Simulation summary

compound, space group, system, expt., functional, calculated Eg (direct) [eV]
orthorhombic InYO3, -, +0.75% shear strain between [001] and [010], -, HISS, 5.190
rock-salt SnTe, Fm-3m, -, band gap = 0.18 eV, HSE, 0.282
rhombohedral Zn3HgCdTe5, R3m, -, -, HSE, 1.214
monoclinic AlAuS2, P2/c, +0.75% uniaxial strain along [001], -, r²SCAN, 1.752
monoclinic GaAlLi2I8, C2, +0.75% uniaxial strain along [001], -, DD-PBE0, 4.892
Na5CuO2Te, P4/mmm, -, -, HSE, 2.810
triclinic Ag4S3O3, P1, at 2.5 GPa, -, r²SCAN, 0.305
orthorhombic AlGa3As2Sb2, Pmm2, -, -, evGW@r2SCAN, 1.019
MgCd3Se4, P-43m, on the lattice of MgCd3S4, -, HSE, 2.457
tetragonal Zn4CaO5, I4/mmm, -, -, GGA-PBEsol, 1.646
monoclinic Al3GaN2P2, Pm, -, -, GW (G0W0@HSE06), 2.212
triclinic Sn2Ti2Te3SSe4, P1, +3.6% shear strain between [010] and [001], -, PBEsol0, 1.741
trigonal TiBaP2S8, P-3, +1.5% biaxial strain in the (0001) plane, -, r2SCAN+D3(BJ)-ATM, 1.127
tetragonal ZnLu2BaSe5, I4/mcm, -, -, HSE, 1.427
YSc2AlN4, R-3m, -, -, revM11, 8.258
rhombohedral Ga4MgAs4Se, R3m, on the lattice of MgAl4As4Se, -, HSE, 1.108